Calculated properties

With r2SCAN+rVV10, we obtain for orthorhombic (oIII, Pca2_1) Hf0.5Zr0.5O2 with 1.56% of its oxygen sites left vacant without charge compensation (zero stress, single Hf16Zr16O63 SQS, homogeneous polarization switching via the tetragonal phase) a volume per cation at the transition state of 33.50 Å³ and a calculated energy band gap (at the transition state) of 1.6 eV.
With r2SCAN+rVV10, we obtain for HfO2 in the orthorhombic Pbcn structure with 6.25% B on the cation sublattice and 1.56% charge-compensating vacancies on the O sublattice (0 GPa, Hf30B2O63 quasirandom supercell, single configuration) a cell volume divided by the number of cation sites of 36.06 Å³.